First-principles data

r2SCAN on HSE06 geometries gives the point defect V_O in rutile SnO₂ (No. 136) (charge +1, spin 1/2, about C2v symmetry, nucleus: Sn with 6 O at 2.06 to 2.08 Å, 3.76 Å from the atom with the most spin, mean of 2 alike) (remark: the isotropic part lacks core polarization) an a_iso(¹¹⁹Sn) of -203 MHz and an anisotropic ¹¹⁹Sn hyperfine coupling constant b (A∥ = a + 2b) of -0.61 MHz.